Simulation summary

When Rb2CdGeSe4 (space group I-4) is calculated with PET-MAD-S 1.6 (machine-learned potential), the lowest ω_opt(Γ) (< 0 if imaginary) is 36.90 cm-1.
We ran PET-MAD-S 1.6 (machine-learned potential) on Lu4SiGeS2 (space group Cmmm) and found that its lowest ω_opt(Γ) (< 0 if imaginary) is 84.24 cm-1.
We ran SevenNet-0 (machine-learned potential) on orthorhombic Tl2PdF3Cl (space group #38) and found that its lowest ω_opt(Γ) (< 0 if imaginary) is 16.18 cm-1.
When tetragonal carbon disulfide (CS2) (space group #136) (at a pressure of 0.5 GPa) is calculated with r2SCAN+D3(BJ), the lowest ω_opt(Γ) (< 0 if imaginary) is 63.46 cm-1.
We ran PBEsol on monoclinic La4AlSiNO8 (space group #14) and found that its lowest ω_opt(Γ) (< 0 if imaginary) is 65.17 cm-1, its mean electronic dielectric constant ε_∞ is 4.062 and its n_avg (long-wavelength limit, mean over directions) is 2.015.
When K3CuS2 (space group I41/amd) is calculated with PET-MAD-S 1.6 (machine-learned potential), the lowest ω_opt(Γ) (< 0 if imaginary) is -28.05 cm-1.
When orthorhombic silver dicyanamide (AgC2N3) (space group #63) is calculated with rVV10, the lowest ω_opt(Γ) (< 0 if imaginary) is 11.55 cm-1.
When hexagonal CaHgGe (space group #194) is calculated with PET-OMat-S (machine-learned potential), the lowest ω_opt(Γ) (< 0 if imaginary) is -78.55 cm-1.